Calculated properties

rev-vdW-DF2 gives an ordered monolayer of the phosphonic acid C6H7O3P (R-PO(OH)2 → RPO3* + H2, R = phenyl) on adsorbate-free Ag(111) surface (surface density 3.47 molecules per nm², 1 in each cell) (remark: this kind of calculation missed its lab check; such tilts were far too large) a tilt of the tails from the surface normal of 5 degrees.

rev-vdW-DF2 predicts that an ordered monolayer of the phosphonic acid C10H6F17O3P (R-PO(OH)2 → RPO3H* + ½ H2, R = 1H,1H,2H,2H-perfluorodecyl) on bare WC(0001), ending in W (surface density 2.73 molecules per nm², 1 in each cell) (remark: this kind of calculation missed its lab check; such tilts were far too large) has a tilt of the tails from the surface normal of 48 degrees.